HSE06 gives KAl$_{3}$SnBiSb$_{3}$ (P3m1) a theoretical band gap of 0.78 eV.
HSE06 predicts that Li$_{2}$Ag$_{4}$PbBr$_{8}$ (P-3m1) has a theoretical band gap of 3.04 eV.
r2SCAN predicts that Li$_{5}$Ni$_{4}$GaTi$_{2}$O$_{12}$ (C2) has a theoretical band gap of 2.37 eV.
HSE06 gives MgHfTeO$_{6}$ (P4$_{2}$nm) a theoretical band gap of 4.62 eV.
HSE06 gives Al3Ge2Sb3 (R3m) a theoretical band gap of 0.31 eV.
HSE06 predicts that YAgO2 (R-3m) has a theoretical band gap of 2.67 eV.
HSE06 predicts that Ge2N3H (P63/m) has a theoretical band gap of 3.40 eV.
HSE06+D3 gives GeAsSe (Pnna) a theoretical band gap of 1.98 eV.
DD-RSH-CAM with spin-orbit coupling predicts that cotunnite hafnium(IV) oxide has a theoretical band gap of 5.60 eV. In the lab, HfO2 (phase not stated) shows a band gap of 5.6 eV (approximate, gate dielectric).
r2SCAN gives DyCuAl (P-62m) (remark: 4f levels left out) a theoretical band gap of 0.00 eV.
r2SCAN gives BaPd$_{3}$Ti$_{4}$O$_{12}$ (I23) a theoretical band gap of 0.64 eV.
r2SCANh gives Na$_{5}$Bi$_{2}$Ti$_{4}$Nb$_{3}$O$_{7}$F$_{28}$ (P1) a theoretical band gap of 5.07 eV.